Computed values

near-interfacial O_i defect in an a-ZrO2/a-Al2O3 stack, 0.9 Å into the amorphous Al2O3 from interface 1, bonded to 2 Al + 1 Zr at charge +2, bonded to 3 Al at charge -2 | r²SCAN (remark: one site in one model; a metastable level in HSE06; the defect moves or rebonds away from this site; not converged with the cell's size; the same calculation in HSE06 missed its lab check) | +2/+1 trap level above the valence band edge of amorphous ZrO2 0.54 eV | +1/0 trap level above the valence band edge of amorphous ZrO2 0.38 eV
near-interfacial V_O in an amorphous ZrO2/SiO2 bilayer, both layers amorphous, 4.7 Å into the amorphous ZrO2 from interface 2, at a site bonded to 2 Zr | HISS (remark: one site in one model; the glass itself may hold the carrier; includes a wider rearrangement of the stack; not converged with the cell's size; an unsure charge correction; a lower structure may be missing; the same calculation in HSE06 missed its lab check) | +2/0 trap level above the valence band edge of amorphous ZrO2 5.01 eV